{"formula": "Hf2CSe", "sg": "P63/mmc", "case": "neutral Se-on-C antisite, 32-atom cell, from the pure elements", "xc": "TM", "remark": "doubtful: it includes the strain energy of another functional's geometry", "defect formation energy [eV]": 2.12}
{"formula": "Cd4Zn2STe5", "sg": "No. 1", "case": "aluminum replacing zinc (site 1 of 2), 1 in every 6 substituted", "xc": "PBEsol+D3(BJ)", "remark": "doubtful: it includes the strain energy of another functional's geometry", "substitution energy [eV]": 0.61}
{"formula": "Mg2Sc2MnS6", "case": "thin (110)-oriented layer, ~10 Å thick, indexed on the ordered crystal's axes", "xc": "PBEsol+DMFT", "largest lasting moment of a d shell in the paramagnet [μB]": 4.737, "largest instantaneous moment of a d shell [μB]": 4.765}
{"formula": "wolframite-type indium vanadate", "sg": "No. 13", "case": "bromine replacing oxygen (2-fold site), 1 in every 16 substituted", "xc": "MS-PBEl", "remark": "doubtful: it includes the strain energy of another functional's geometry", "substitution energy [eV]": 2.51}
{"formula": "Sc2HfRu3", "sg": "P4/mmm", "xc": "MACE-MPA-0 (machine-learned potential)", "energy of formation [eV/atom]": -0.66}
{"formula": "Hg2ZnTe3(100)", "sg": "No. 119", "case": "11.2 Å slab", "xc": "PBEsol", "surface energy [J/m2]": 0.23}
{"formula": "IrRh5Al8", "sg": "No. 10", "xc": "BEEF-vdW", "density of states within about 0.4 eV of the Fermi level [states/eV per atom]": 0.438, "energy of mixing from Ir3Al4 and Rh3Al4 in the R-3m structure [meV/atom]": 9.207}
{"formula": "Ru2CoCu2Al5", "sg": "No. 99", "case": "nickel replacing cobalt, 1 in every 4 substituted", "xc": "r2SCAN+rVV10", "remark": "doubtful", "density of states within about 0.4 eV of the Fermi level [states/eV per atom]": 0.350, "net spin moment of the cell [μB]": 1.618}
{"formula": "InBiS2", "sg": "C2/m", "case": "(010) surface, 3.7 Å film", "xc": "PBEsol", "electron affinity [eV]": 4.69}
{"formula": "MgAg2Zn", "sg": "Fm-3m", "case": "(110) surface, 4.5 Å film", "xc": "vdW-DF3-opt2", "remark": "doubtful", "density of states within about 0.2 eV of the Fermi level [states/eV per atom]": 0.501}
{"formula": "CaHfIr", "sg": "No. 129", "xc": "PET-OMat-S (machine-learned potential)", "bulk modulus [GPa]": 68}
{"formula": "HfGe", "case": "(001) film, about 10 Å thick, with Si for the outermost Ge", "xc": "r²SCAN", "work function [eV]": 3.61}
{"formula": "TaNi7As2", "sg": "No. 139", "case": "neutral missing tantalum atom, 50 atoms per supercell", "xc": "r²SCAN", "mean outward shift of the defect site's first shell of neighbours [Å]": -0.074, "largest shift of a host atom [Å]": 0.115}
{"formula": "Ti3NbMn4", "sg": "Pmmm", "case": "W substituting for Ti (14-fold site), 1 in 12", "xc": "OFR2", "density of states within about 0.4 eV of the Fermi level [states/eV per atom]": 0.954}
{"formula": "HfScAl3", "sg": "No. 5", "xc": "r²SCAN", "volume [Å³/atom]": 18.5}
{"formula": "Hf5AlSn2", "sg": "No. 15", "case": "neutral missing hafnium atom (6-fold site), relative to the pure elements, supercell of 32 atoms", "xc": "PBEsol", "defect formation energy [eV]": 2.20}